tetragonal SiS2 in I-42d, Cu substituting for Si, 1 in 8 | BLYP | total spin moment ms of the cell: 0.998 μB | largest local spin magnetic moment μ_spin: 0.144 μB
Y2NBi(1 0 0) in P4/nmm, thickness t = 9.0 Å | r²SCAN | surface energy: 1.1 J/m2
Ti7Ni6(10-11) in R-3m, thickness t = 8.2 Å | r²SCAN | surface energy: 2.5 J/m2
Mg2CrCo3S8 in R-3m, Sn(Co), substitution level 1/6 | DFT-LDA (remark: not the ground state; doubtful: it includes the strain energy of another functional's geometry) | substitution energy E_sub: 0.4 eV
In2AlPAs2 in P3m1, Si substituting for As (site 3 of 4), 1 in 16 | DFT-LDA (remark: doubtful: the moment doesn't fit the electron count, so bands are partly filled on this k-mesh) | total spin moment ms of the cell: 0.502 μB | largest local spin magnetic moment μ_spin: 0.153 μB
Ti4GeSi in P4/mcc, (101) surface, 5.8 Å film | N12 | electron work function: 3.4 eV
CaLa2Pt2 in P4/mbm | GGA-PBEsol (remark: without LO-TO splitting) | highest optical phonon frequency at Γ: 193 cm-1
WMo3S2Se6 in Pm, Ta(Mo) (site 2 of 3), substitution level 1/6 | rVV10 | substitution energy E_sub: -0.2 eV
Ni2CuAl2(11-20) in R3m, thickness t = 6.7 Å | HSE03 (remark: doubtful: it includes the strain energy of another functional's geometry) | surface energy: 1.6 J/m2
TaMoN(1 1 0) in P4/nmm, thickness t = 10.8 Å | r²SCAN | mean density of states in a window of roughly ±0.2 eV centred on EF: 0.354 states/eV per atom
Y3Ru2In(1 1 0) in P4/mmm, thickness t = 9.7 Å | GGA-PBEsol | electron work function: 3.6 eV
ZrPd2Zn2 in P4/mbm | GGA-PBEsol | calculated energy gap: 0.0 eV
Co3NiAu2Cu2N2 in Fmmm | SevenNet-0 (machine-learned potential) | transverse elastic wave velocity in the polycrystal: 1.854 km/s | Debye temperature derived from elastic moduli: 274.6 K
Sc3Hf5N8 in R-3m, neutral Sc(Hf) (site 2 of 3), relative to the pure elements, supercell of 32 atoms | mBEEF (remark: doubtful: it includes the strain energy of another functional's geometry) | formation enthalpy: -0.8 eV
Ba3Pt4Sn4 in I-43m | HSE | Poisson's ratio (Hill): 0.432
Sr2CoO2Br2 in I4/mmm, P substituting for O, 1 in 10 | rVV10 (remark: doubtful: two programs disagree under rVV10) | substitution energy E_sub: 4.8 eV